Crystal & System & Theory & Remark & ΔE$_{TS}$ (vs. separated reactants) [eV] & Activation barrier relative to the adsorbed state [eV] & ΔE$_{TS}$ = E$_{TS}$(with inhibitor) − E$_{TS}$(without inhibitor), best site on each surface [eV] \\
\hline
bare (110) face of tungsten & reaction Si(OH)(OtBu)3 → Si(OH)(OtBu)2* + OtBu* (Si(OH)(OtBu)3 = tris(tert-butoxy)(hydroxy)silane) at a full inhibitor layer of (dimethylamino)trimethylsilane (bound by SiMe3(NMe2) → SiC5H14N* + ½ H2; 2.0 per nm²), 1.48 nm² cell & rev-vdW-DF2//r2SCAN+rVV10 & not checked against measurements; from a constrained structure, not a true saddle; the inhibitors move aside, over an unknown barrier & 6.12 & 6.90 & 7.61 \\
bare Ru(0001) & reaction Ru(EtCp)2 → C14H17Ru* + H* (by C-H scission; Ru(EtCp)2 = bis(ethylcyclopentadienyl)ruthenium) at a full inhibitor layer of acetone (bound by acetone → C3H5O* + ½ H2; 4.4 per nm²), less one molecule per cell,, 1.57 nm² cell & r2SCAN+rVV10 & not checked against measurements; an unconfirmed saddle; the inhibitors move aside, over an unknown barrier & -0.20 & 0.86 & 2.09 \\